Calculated properties

HSE predicts that Cd2PF (I4_1/amd, tetragonal) has a calculated band gap of 0.13 eV.

HSE gives Ca2SiO4 (Pbcm, orthorhombic) a calculated band gap of 6.13 eV.

r²SCAN predicts that Nb6CrGa3N2 (R32, rhombohedral) has a calculated band gap of 0.00 eV.

r²SCAN gives Ca2Zr4MnZnAs7 (R3m, rhombohedral) a calculated band gap of 0.00 eV.

r2SCAN+rVV10 predicts that VNi3P3 (Pmmn) has a calculated band gap of 0.00 eV.

r2SCAN+rVV10 gives NiAuTe (P4/nmm) a calculated band gap of 0.00 eV.

r²SCAN predicts that Sc2ZrTaN5 (P-1, triclinic) has a calculated band gap of 1.36 eV.

r²SCAN predicts that Er2Al3N5 (P2/m, monoclinic) (remark: 4f levels left out) has a calculated band gap of 0.83 eV.